Computed values

Q: What does LDA give for Cs2MoCl6 (space group Fm-3m)?
A: The near-Fermi-level density of states (DOS, window half-width ≈ 0.2 eV) is 0.724 states/eV per atom, the spin polarization P close to the Fermi level is 100 % and the highest spin magnetic moment among all atomic sites is 1.502 μ_B.

Task: estimate the PBE result for SnCo₂Au (space group P6̄m2, no. 187).
Answer: near-Fermi-level density of states (DOS, window half-width ≈ 0.2 eV) 1.082 states/eV per atom, mean carrier speed at the Fermi energy 2.510 10⁵ m/s, spin polarization P close to the Fermi level -60.46 % and highest spin magnetic moment among all atomic sites 1.245 μ_B

Q: What does TPSS give for IrCuAl4 (space group P4/mmm)?
A: The near-Fermi-level density of states (DOS, window half-width ≈ 0.2 eV) is 0.414 states/eV per atom.

Task: estimate the PBE result for Nb₂SrCaO₆ (space group Pmm2, no. 25).
Answer: near-Fermi-level density of states (DOS, window half-width ≈ 0.2 eV) 0.265 states/eV per atom

Q: What does TPSS give for Ni₂CoPd (space group P6̄m2, no. 187)?
A: The near-Fermi-level density of states (DOS, window half-width ≈ 0.2 eV) is 1.202 states/eV per atom, the mean carrier speed at the Fermi energy is 2.840 10⁵ m/s, the spin polarization P close to the Fermi level is -70.67 % and the highest spin magnetic moment among all atomic sites is 1.804 μ_B.

Task: estimate the LDA result for Ru₂W (space group P3̄m1, no. 164) (in the WMo₂ lattice).
Answer: near-Fermi-level density of states (DOS, window half-width ≈ 0.2 eV) 0.950 states/eV per atom and mean carrier speed at the Fermi energy 3.672 10⁵ m/s

Task: estimate the PBE result for Al₂NiRh (space group P4/mmm, no. 123).
Answer: near-Fermi-level density of states (DOS, window half-width ≈ 0.2 eV) 0.419 states/eV per atom, mean carrier speed at the Fermi energy 4.780 10⁵ m/s, Hill shear modulus 79.51 GPa, Hill Young's modulus E_H 206.9 GPa, elastic modulus C11 240.8 GPa and elastic modulus C12 134.2 GPa

Task: estimate the PBE result for KLiBr3 (space group R3c) (on the lattice of KAgBr3).
Answer: near-Fermi-level density of states (DOS, window half-width ≈ 0.2 eV) 1.448 states/eV per atom

Task: estimate the PBEsol result for TiCoNi2Al2 (space group Amm2) (-1.6% uniaxial strain along [010]).
Answer: near-Fermi-level density of states (DOS, window half-width ≈ 0.2 eV) 0.590 states/eV per atom, energy relative to the unstrained structure 1.916 meV atom⁻¹ and axial stress under uniaxial loading (tensile positive) -3.227 GPa

Task: estimate the PBEsol result for W₃Ge₂Si₄ (space group I4/mmm, no. 139) (+2.25% (001) biaxial strain).
Answer: near-Fermi-level density of states (DOS, window half-width ≈ 0.2 eV) 0.129 states/eV per atom, energy relative to the unstrained structure 20.43 meV atom⁻¹ and average in-plane stress (σ_xx + σ_yy)/2 (tensile > 0) 10.19 GPa

Task: estimate the PBE result for TiTaC2 (space group P4/mmm).
Answer: near-Fermi-level density of states (DOS, window half-width ≈ 0.2 eV) 0.300 states/eV per atom and mean carrier speed at the Fermi energy 6.758 10⁵ m/s

Q: What does PBE give for Mn (space group Fm-3m) (at 8 GPa) (remark: doubtful)?
A: The near-Fermi-level density of states (DOS, window half-width ≈ 0.2 eV) is 1.435 states/eV per atom and the mean carrier speed at the Fermi energy is 4.103 10⁵ m/s.

Q: What does r²SCAN+rVV10 give for B1 BiLa (in the LaSb lattice)?
A: The near-Fermi-level density of states (DOS, window half-width ≈ 0.2 eV) is 0.105 states/eV per atom.

Q: What does PBE give for Sn₈AuPd (space group C222, no. 21) (+2.25% shear, axes [001] and [100]) (remark: doubtful)?
A: The near-Fermi-level density of states (DOS, window half-width ≈ 0.2 eV) is 0.440 states/eV per atom and the energy relative to the unstrained structure is 0.894 meV atom⁻¹.

Task: estimate the r²SCAN+rVV10 result for MnFeTe2 (space group P-3m1) (+0.5% biaxial strain in the (0001) plane).
Answer: near-Fermi-level density of states (DOS, window half-width ≈ 0.2 eV) 0.326 states/eV per atom, spin polarization P close to the Fermi level 71.83 % and highest spin magnetic moment among all atomic sites 3.881 μ_B

Q: What does PBE+D3(BJ) give for AlB3N3Sb (space group Pmm2)?
A: The near-Fermi-level density of states (DOS, window half-width ≈ 0.2 eV) is 0.110 states/eV per atom.